Calculated properties

Task: estimate the r2SCAN meta-GGA result for an H atom (of a hydroxyl; nearest O at 0.997 and 1.70 Å; its O has Zn at 1.96 Å (which has 3 O), Zn at 1.96 Å (4 O), In at 2.44 Å (6 O)) at an O vacancy holding two H (charge +2; as one H on metal and a hydroxyl; the missing O was bonded to 1 In and 3 Zn; nearest metals Zn at 2.0 Å, Zn at 2.0 Å, In at 2.1 Å, Zn at 2.4 Å and Zn at 3.6 Å) in In-Ga-Zn oxide (amorphous, 1:1:2 metal atomic ratio) (remark: such values missed their lab check, which had only other elements; a learned potential made the glass).
Answer: electric quadrupole coupling constant C_Q of the ²H nucleus 0.202 MHz and ηQ 0.02

Q: What does HISS give for an O2_i molecule in a-In-Ga-Zn-O at an In:Ga:Zn atomic ratio of 5:1:6 (at a site beside a void where it rests at charge 0 as a triplet O2 molecule, with O bonded to Zn at 2.33 Å, and O bonded to In at 2.56 Å) (remark: a learned potential made the glass; not checked against measurements, and a related check on crystals missed; one site in one model; includes a lasting rearrangement of the glass)?
A: The effective correlation energy U is 0.21 eV.

Q: What does B2GP-PLYP-D3(BJ)//ωB97X-D3(BJ) give for the gas-phase dissociative electron attachment e⁻ + Mo(O)MeCl → MoOCl + CH3⁻ (remark: not checked against measurements)?
A: The 0 K thermochemical limit for the reaction is 2.85 eV.

Task: estimate the B2GP-PLYP-D3(BJ)//ωB97X-D3(BJ) result for dissociative electron ionisation of an isolated CHFClBr molecule giving neutral CHFCl, Br⁺ and 2 outgoing electrons (remark: this method's mean absolute error is over its lab check's limit).
Answer: 0 K thermochemical limit for the reaction 14.32 eV

Q: What does transition-state theory on PBE0-D3(BJ) with Lindemann falloff give for the gas-phase reaction AlH2F → AlH + HF (remark: the same calculation in ωB97M-V missed its lab check on main-group rates)?
A: The base-10 logarithm of the reaction rate constant in s⁻¹ at 300 °C in N2 at 100 Pa is -17.2.

Q: What does B2GP-PLYP-D3(BJ)//ωB97X-D3(BJ) give for the gas-phase dissociative electron attachment e⁻ + GaCpMe2 → GaMe2⁻ + Cp (remark: not checked against measurements)?
A: The 0 K thermochemical limit for the reaction is 2.13 eV.

Task: estimate the HSE06+rVV10 on r2SCAN+rVV10 geometries result for single Sc atom on unsupported single-vacancy (SV) graphene, one C removed and the 3 vacancy-edge atoms exchanged for N (remark: not checked against measurements; the saddle is unconfirmed; an electronic state is unsure; leaving the opening costs more).
Answer: activation energy for penetration of the sheet from the site where it lands 2.72 eV

Q: What does r2SCAN+rVV10 give for Ir_2 cluster on the clean W-terminated WC(0001) surface (prior to any reaction with the substrate) (remark: this method missed its lab check)?
A: The energy of the heaped or upright form less the flat-lying form is 4.45 eV.

Q: What does DFT (PBEsol) give for Al on Mo's site in Mo3Si (Pm-3n) (remark: not checked against measurements)?
A: The formation energy above that of the most favorable Al site, at the Mo-rich extreme where the formation energy of a native defect falls to zero is 3.08 eV, the formation energy above that of the most favorable Al site, at the Si-rich extreme where the formation energy of a native defect falls to zero is 0.00 eV and the ΔEf relative to the most stable Al site (midpoint chemical potentials) is 1.22 eV.

Q: What does RPBE//rev-vdW-DF2 give for *Si2H6 → *SiH3SiH2 + *H on Ru(0001) predosed with silicon to 11.8 atoms nm⁻² (in-plane cell area 1.02 nm²) (remark: the layer has a lower arrangement that the search missed)?
A: The TS energy vs. gas-phase reactant is 0.49 eV.

Task: estimate the optB88-vdW//r2SCAN+rVV10 result for the reaction PCl3 → PCl2* + Cl* on a-HfO2 with a surface OH coverage of 6.7 per nm² (A = 1.19 nm² per cell) (remark: not checked against measurements; one patch of a glass that a learned potential made; other bonds change too).
Answer: reaction energy from the separated reactants to the adsorbed products -1.91 eV

Task: estimate the rev-vdW-DF2 result for the Mo2N(001) slab (β phase, Mo/N termination) with CH3C(CH2)CH3 adsorbed.
Answer: ΔZPVE on adsorption -0.02 eV, q_ads (Bader) -0.43 e, adsorption-induced work function shift Δφ for a surface area of 1.08 nm² per adsorbate -0.41 eV and upper end of the adsorbate's harmonic vibrational spectrum 3068 1/cm